LDA gives Sn2Ge2STeSe2 (Pm, #6) (remark: doubtful: it includes the strain energy of another functional's geometry) a formation energy referenced to the Pm phases of Sn2Ge2SSe3 and Sn2Ge2STe3 of 0.271 meV/atom.